Simulation summary

DFT (PBEsol) gives Zn at the Fe position (Zn_Fe) in tetragonal Fe2PtPdSi2 (P4mm, tetragonal) (1 of 8 replaced) an electronic DOS in a window of about ±0.4 eV centered on the Fermi energy of 0.660 states/eV per atom, a spin polarization ratio near the Fermi energy of -64.30 %, a M_tot per cell of 10.69 μB and a maximum spin magnetic moment on a single atom of 1.969 μB.

MS-PBEl gives Lu substituting for Nb in δ′-NbN (P63/mmc) (1 in 18) an electronic DOS in a window of about ±0.4 eV centered on the Fermi energy of 0.261 states/eV per atom.

DFT (r2SCAN) gives P at the Se position (P_Se) (next to 2 Mo and 1 Ta) in orthorhombic TaMoSe4 (Pmma, orthorhombic) (1 of 16 replaced) an electronic DOS in a window of about ±0.4 eV centered on the Fermi energy of 0.486 states/eV per atom.

DFT (PBEsol) predicts that Pd at the Ag position (Pd_Ag) in hexagonal BaAg2Al (P63/mmc, hexagonal) (1 of 16 replaced) has an electronic DOS in a window of about ±0.4 eV centered on the Fermi energy of 0.555 states/eV per atom.

hybrid DFT (HSE06) predicts that a neutral Ag vacancy in Zr5AgSn3 (P63/mcm) (36-atom cell) has an electronic DOS in a window of about ±0.4 eV centered on the Fermi energy of 0.559 states/eV per atom.

DFT (r2SCAN) predicts that S at the P position (S_P) (8-fold site) in triclinic La2Cu2P3 (P-1, triclinic) (1 of 12 replaced) has an electronic DOS in a window of about ±0.4 eV centered on the Fermi energy of 0.277 states/eV per atom.

DFT (r2SCAN) predicts that a neutral Mg monovacancy (V_Mg) in triclinic Ba3MgAg3 (P-1, triclinic) (supercell of 28 atoms) has an electronic DOS in a window of about ±0.4 eV centered on the Fermi energy of 0.680 states/eV per atom.

hybrid DFT (HSE06) predicts that As at the Si position (As_Si) (next to 5 Ni, 2 Pd and 2 Pt) in monoclinic PtPd2Ni5Si4 (Pm, monoclinic) (1 of 8 replaced) has an electronic DOS in a window of about ±0.4 eV centered on the Fermi energy of 0.138 states/eV per atom.

HSEsol predicts that Hf3Zr2Se6Te4 (P3m1) has an electronic DOS in a window of about ±0.4 eV centered on the Fermi energy of 0.161 states/eV per atom.

r2SCAN+D3(BJ) predicts that a neutral Cu monovacancy (V_Cu) (site 2 of 3) in orthorhombic PdCu5Zn6 (Cmmm, orthorhombic) (supercell of 36 atoms) has an electronic DOS in a window of about ±0.4 eV centered on the Fermi energy of 0.277 states/eV per atom.

DFT (PBEsol) gives tetragonal ordered Hf4.5Ti0.5In (P4/mmm, tetragonal) an electronic DOS in a window of about ±0.4 eV centered on the Fermi energy of 1.052 states/eV per atom.

DFT (PBEsol) gives Pb substituting for In in Ba3InO (R-3m) (1 in 7) an electronic DOS in a window of about ±0.4 eV centered on the Fermi energy of 0.726 states/eV per atom.

DFT (PBEsol) predicts that monoclinic Nb2Co2Al (C2/m, monoclinic) has an electronic DOS in a window of about ±0.4 eV centered on the Fermi energy of 1.009 states/eV per atom.

BLYP gives hcp Ru (P63/mmc) an electronic DOS in a window of about ±0.4 eV centered on the Fermi energy of 0.808 states/eV per atom.

DFT (PBEsol) gives orthorhombic Mg2Ir3Zn3 (Amm2, orthorhombic) an electronic DOS in a window of about ±0.4 eV centered on the Fermi energy of 0.537 states/eV per atom.

SOGGA predicts that La at the Y position (La_Y) in orthorhombic YRu2GeC (Cmcm, orthorhombic) (16.7% La-doped) has an electronic DOS in a window of about ±0.4 eV centered on the Fermi energy of 0.609 states/eV per atom.

DFT (r2SCAN) predicts that a neutral Pd vacancy (site 2 of 4) in Pd7Cu4In (P-1) (24-atom cell) (remark: doubtful: the average over energy may be far from the value at the Fermi level itself, and can even change the other way) has an electronic DOS in a window of about ±0.4 eV centered on the Fermi energy of 0.497 states/eV per atom.

DFT (r2SCAN) gives a neutral Zn monovacancy (V_Zn) (site 3 of 3) in tetragonal Ba2Zn4Ga3Si (P-4m2, tetragonal) (supercell of 30 atoms) an electronic DOS in a window of about ±0.4 eV centered on the Fermi energy of 0.441 states/eV per atom.

DFT (r2SCAN) gives cubic Cu3AsSe4 (P-43m, cubic) an electronic DOS in a window of about ±0.4 eV centered on the Fermi energy of 0.439 states/eV per atom.

DFT (PBEsol) gives a neutral N monovacancy (V_N) in rhombohedral Zr4C2NO (R-3m, rhombohedral) (supercell of 32 atoms) an electronic DOS in a window of about ±0.4 eV centered on the Fermi energy of 0.288 states/eV per atom.

hybrid DFT (HSE06) predicts that neutral N at an interstitial site (N_i) in tetragonal HfRu2FeC (P4/mmm, tetragonal) (supercell of 30 atoms) has an electronic DOS in a window of about ±0.4 eV centered on the Fermi energy of 0.304 states/eV per atom.

DFT (r2SCAN) predicts that monoclinic Pt4Zn3Ga (C2/m, monoclinic) has an electronic DOS in a window of about ±0.4 eV centered on the Fermi energy of 0.207 states/eV per atom.

vdW-DF-cx predicts that tetragonal SrTaIr (P4/nmm, tetragonal) has an electronic DOS in a window of about ±0.4 eV centered on the Fermi energy of 0.752 states/eV per atom.

r2SCAN+rVV10 gives trigonal TiMoSe2Te2 (P3m1, trigonal) an electronic DOS in a window of about ±0.4 eV centered on the Fermi energy of 0.315 states/eV per atom.